Calculated properties

According to HSE06, GaAl₄P₂As₃ (I4̄m2) has a computed smallest direct gap of 2.304 eV, a shear modulus (Hill average) of 48.26 GPa, a Young's modulus (Hill average) of 120.4 GPa, an elastic constant C11 of 151.5 GPa, an elastic constant C12 of 27.06 GPa and an elastic constant C13 of 57.75 GPa.
At the OFR2 level, Fe2Pt5Ni2Si (P4/mmm) (remark: doubtful) shows an energy of formation of -0.2 eV/atom.
According to r²SCAN, Y₃GeS₂ (C2/c) has a mean distance from the Y site to its 6 nearest neighbours of 2.832 Å.
At the HSE06 level, InAlAsSb (P4/mmm) (cell parameters taken from InGaAsSb) shows a density of states within about 0.2 eV of the Fermi level of 0.486 states/eV per atom and a mean Fermi velocity of 8.284 10⁵ m/s.
At the LDA level, Rh₂Ni (P3̄m1) shows a density of states within about 0.2 eV of the Fermi level of 1.657 states/eV per atom, a mean Fermi velocity of 3.377 10⁵ m/s, a spin polarisation near the Fermi level of -12.75 % and a largest spin moment on one atom of 0.376 μB.
According to EAM (force field), TiW₂Mo₄Al (R3m) (R3m atomic arrangement with 75% mixed pairs) has a shear modulus (Hill average) of 93.53 GPa, a Young's modulus (Hill average) of 243.9 GPa, a highest zone-centre vibration of the computed cell of 280.9 cm⁻¹, an energy relative to the R-3m order with 100% unlike pairs of -32.65 meV/atom, a Poisson's ratio (Hill average) of 0.304 and a longitudinal speed of sound in a polycrystal of 5.612 km/s.
According to rVV10, C₆H₁₅Cl₃CuN₂O (Pna2₁) (P = 1.5 GPa) (remark: without LO-TO splitting) has a top optical phonon of 3230 cm-1.
At the r²SCAN level, Rh₂MnIn (P4/mmm) (uud spin arrangement) shows a net moment of 0.4 μB/atom.
At the SCAN level, ZrMn₂Zn₃ (P4/mmm) shows a net moment of 0.0 μB/atom.
At the PBEsol level, Y₄AlIn₃O₁₂ (P1̄) shows a volume of 12 Å³/atom.
According to r²SCAN, CsRbCu2SbP (P-3m1) has an energy of formation of -0.2 eV/atom.
At the HSE06 level, AgTeS₂ (Pmn2₁) shows a density of states within about 0.2 eV of the Fermi level of 0.116 states/eV per atom.
According to mBEEF, Sr2CoZnO2Te2 (P3m1) has a volume of 24 Å³/atom.
At the LDA level, Ag₃Cu₂NiIn₂ (R3m) shows an energy of formation of 0.0 eV/atom.
At the rMS-RPBEl level, Ti₄NbCo₅ (P4/mmm) (P = 12 GPa) (remark: doubtful) shows a density of states within about 0.2 eV of the Fermi level of 0.706 states/eV per atom and a largest spin moment on one atom of 1.055 μB.
According to HSE06, Rb5CuAs2 (R-3m) has a density of 3.762 g/cm³, a mean distance to the nearest neighbour of 3.118 Å, a lattice constant a of 5.977 Å, a lattice constant c of 27.42 Å and a mean distance from the Rb site to its first shell of neighbours of 3.889 Å.
At the PBEsol level, Mo₃Co₃Cu (R3m) shows a volume of 13 Å³/atom.
At the PBEsol level, Pd2MnGa (Fm-3m) (at 10 GPa) shows a net moment of 1.0 μB/atom.
At the MACE-MPA-0 (machine-learned potential) level, Cd₄HgS₄Te (Cm) shows an energy of formation of -0.5 eV/atom.
At the r²SCAN level, Pd3Ni4 (Imm2) (no spin) shows a density of states within about 0.4 eV of the Fermi level of 2.033 states/eV per atom.
At the r²SCAN+rVV10 level, ScNi₂Zn (P4/mmm) shows an energy of formation of -0.4 eV/atom.
According to PBEsol, Cs₄Cu₂PSb (Amm2) has a hole mass (harmonic mean over directions) of 1.015 m_e, a shear modulus (Hill average) of 6.74 GPa, a Young's modulus (Hill average) of 17.94 GPa, a Poisson's ratio (Hill average) of 0.332 and a longitudinal speed of sound in a polycrystal of 2.349 km/s.
At the r²SCAN level, Cr₈Pt (I4/mmm) shows a bulk modulus of 270 GPa.
At the SOGGA level, CoSc₂O (R3̄m) (-2% axial strain in the [0001] direction) shows a density of states within about 0.2 eV of the Fermi level of 0.654 states/eV per atom, a mean Fermi velocity of 3.312 10⁵ m/s, an energy relative to the unstrained cell of 3.308 meV/atom and a uniaxial stress, positive in tension of -4.212 GPa.
According to r²SCAN+SOC, Ti₂NbGe₂ (P4/mbm) has an energy of formation of -0.7 eV/atom.
According to SevenNet-0 (machine-learned potential), SrPdO₃ (P6₃/mmc) (remark: without LO-TO splitting) has a top optical phonon of 618 cm-1.
At the HSE06 level, PuIn₂ (Fd3̄m) shows a net moment of 2.0 μB/atom.
According to SG4, YBO₂Se (Cmc2₁) (+2.4% axial strain in the [010] direction) (remark: doubtful) has a hole mass (harmonic mean over directions) of 0.663 m_e.
According to r²SCAN+D3(BJ), C₁₄H₁₄Cl₂N₂OZn (P1̄) (remark: doubtful: the cell isn't fully relaxed) has an energy of formation of -0.2 eV/atom.
According to PBEsol, Zn₂GeSnAs₄ (I4̄2m) has a volume of 24 Å³/atom.
At the LDA level, Lu₂Ru₂O₇ (Fd3̄m) (remark: doubtful: it includes the strain energy of another functional's geometry) shows an energy of formation of -2.5 eV/atom.
At the PBEsol level, Mg₂CdZn₄O₇ (R3m) shows a hole mass (harmonic mean over directions) of 0.526 m_e.